compound; case; theory; remark; result
H-terminated Si(111) (one H per surface Si atom); etch step (*Si)3Si• + CH2F2(g) → (*Si)3SiF + CH2F(g) (the dangling bond taking F from CH2F2), 1.15 nm² cell; HSE06-D3(BJ)//r2SCAN+rVV10 with a ωB97M-V cluster correction; not checked against measurements; "energy of adsorption before reaction (negative = favourable) -0.16 eV; ΣE(isolated products) − ΣE(isolated reactants) -0.61 eV; reaction energy before product desorption (relative to isolated reactants) -0.75 eV; desorption energy E_des of the volatile product 0.14 eV"
hydroxylated α-cristobalite SiO2(101) with 4.9 single silanols per nm²; etch step (*O)3SiF + HCl(g) → (*O)2SiClF + *OH (HCl breaking the Si-O back bond), 1.63 nm² cell; ωB97M-V//r2SCAN+rVV10; not checked against measurements; "adsorption energy of the reactant in the initial state, negative when bound -0.43 eV; ΔE_rxn (separated reactants → product) 0.79 eV; minimum ΔE_rxn over the sites sampled (separated reactants → product) 0.10 eV"